Calculated properties

HISS run on monoclinic hafnium dioxide, B dopant on a Hf site (BHf), N↑ − N↓ equivalent to 1 μB at q = 0 and 0 μB at q = -1 (remark: it has rearranged away from the named sites; such barriers missed their lab check, and real ones can be far lower) finished: classical electron-capture energy barrier from the crossing of the configuration-coordinate curves, initial charge 0 = 2.08 eV, Marcus barrier for conduction-band electron capture by the 0 charge state = 2.40 eV
HSE06 hybrid DFT run on β-gallia [C2/m, no. 12], vacancy on the Ga sublattice (VGa), at the Ga site with 4 O neighbors (average distance 1.84 Å), spin moment 2 μB in the +1 charge state and 1 μB in the 0 charge state (remark: the same atoms are lower as another defect; one charge is never the lowest (negative U); the host also self-traps holes; from an extrapolated curve; such barriers missed their lab check, and real ones can be far lower) finished: classical barrier for hole capture at charge state 0 (configuration-coordinate diagram) = 0.04 eV
HSE06 hybrid DFT run on zinc-blende indium(III) phosphide [F-43m, no. 216], Li dopant on an In site (LiIn), N↑ − N↓ equivalent to 1 μB at q = -1 and 0 μB at q = -2 (remark: such barriers missed their lab check, and real ones can be far lower) finished: classical electron-capture energy barrier from the crossing of the configuration-coordinate curves, initial charge -1 = 0.21 eV
HISS run on monoclinic ZrO2 [P21/c], Ru on Zr's site, net spin 1 μB at charge -1 and 0 μB at charge -2 (remark: such barriers missed their lab check, and real ones can be far lower) finished: classical electron-capture energy barrier from the crossing of the configuration-coordinate curves, initial charge -1 = 0.11 eV, Marcus barrier for conduction-band electron capture by the -1 charge state = 0.09 eV